First-principles data

We ran HSE06 on substitutional zinc on the gallium site (ZnGa) (next to 1 Ga and 3 Pt) in Ga3 Pt1 Y3 [P-1, triclinic] (1-in-12 replacement) and found that its ΔE_sub is 0.7 eV. When substitutional cadmium on the zinc site (CdZn) (site 3 of 4) in S1 Se5 Zn6 [Pmm2, orthorhombic] (1-in-24 replacement) is calculated with HSE06, the ΔE_sub is 0.4 eV. We ran r²SCAN on substitutional strontium on the barium site (SrBa) in barium uranate (BaUO4) [Pbcm, orthorhombic] (1-in-4 replacement) and found that its ΔE_sub is 0.1 eV. When substitutional scandium on the titanium site (ScTi) in hafnium titanate (HfTiO4) [Pnc2, orthorhombic] (1-in-4 replacement) is calculated with r²SCAN, the ΔE_sub is 1.7 eV. We ran r²SCAN+rVV10 on substitutional lanthanum on the tungsten site (LaW) in hexagonal tungsten carbide (1-in-18 replacement) (remark: doubtful: it includes the strain energy of another functional's geometry) and found that its ΔE_sub is 7.0 eV. When substitutional mercury on the zinc site (HgZn) (site 3 of 3) in Al1 Zn7 [P-6m2, hexagonal] (1-in-21 replacement) is calculated with MACE-MPA-0 (machine-learned potential) (remark: doubtful: it relaxed to a cell whose proportions differ from the given one's by over 8%), the ΔE_sub is 0.4 eV. We ran r²SCAN+rVV10 on substitutional silver on the tin site (AgSn) in Pb5 S5 Se1 Sn1 [P3m1, trigonal] (1-in-4 replacement) (remark: doubtful: it includes the strain energy of another functional's geometry) and found that its ΔE_sub is 0.7 eV. We ran HSE06 on substitutional germanium on the silver site (GeAg) in L12 Ag3In (1-in-24 replacement) (remark: doubtful) and found that its ΔE_sub is 0.6 eV.